Computed values

the reaction Mo(N(CH3)2)4(g) + 4 CH3OH(g) → Mo(s) + 4 HCN(g) + 4 CO(g) + 12 H2(g) + 4 CH3(g) was studied in RPBE//rev-vdW-DF2 (remark: this method missed its lab check, putting depositions too far uphill), where its electronic reaction energy equals 17.08 eV, its reaction free energy with each gas at 1 bar (200 °C) equals 1.13 eV, its reaction free energy with each gas at 1 bar (300 °C) equals -1.48 eV and its reaction free energy with each gas at 1 bar (400 °C) equals -4.11 eV.
the reaction Ru(Me-amd)2(CO)2(g) + 4 O2(g) → Ru(s) + 4 CO2(g) + 4 HCN(g) + 2 CO(g) + 7 H2(g) (Me-amd: N,N'-dimethylacetamidinate) was studied in rev-vdW-DF2 (remark: this method missed its lab check, putting depositions too far uphill), where its electronic reaction energy equals -6.27 eV, its reaction free energy with each gas at 1 bar (200 °C) equals -15.58 eV, its reaction free energy with each gas at 1 bar (300 °C) equals -17.16 eV and its reaction free energy with each gas at 1 bar (400 °C) equals -18.75 eV.